First-principles data

* CsRbH2 (space group P4/mmm): GGA-PBE elastic Debye temperature 162.4 K